formula & case & method & remark & intrinsic barrier from the adsorbed state [eV] & energy of the TS referenced to the separated reactants [eV] & backward barrier from the adsorbed product state [eV] & effective barrier including desorption, defined as the largest rise from any state to a later state [eV] \\
\hline
Si(111), with one F on each top Si atom & etch step (*Si)3Si• + CH2F2(g) → (*Si)3SiF + CH2F(g) (the dangling bond taking F from CH2F2), 1.15 nm² cell & rev-vdW-DF2//r2SCAN+rVV10 & r2SCAN+rVV10 missed its lab check on barriers; its electronic state is in doubt; semilocal DFT tends to lower or remove radicals' barriers & 0.53 & 0.31 & 0.88 & 0.53 \\